When VZrAt$_6$ (#162) is calculated with r2SCAN+rVV10, the mean electron effective mass is 1.60 electron masses.

When BiIn$_3$Pd$_4$Ba$_2$ (#115) is calculated with r2SCAN, the field gradient Vzz (Ba) is -1.21 ×10²¹ V/m², the field gradient's asymmetry (Ba) is 0.09, the quadrupole coupling size (Ba) is 6.91 MHz, the highest NQR line (Ba) is 3.46 MHz, the field gradient Vzz (Bi) is -31.2 ×10²¹ V/m² and the field gradient's asymmetry (Bi) is 0.00.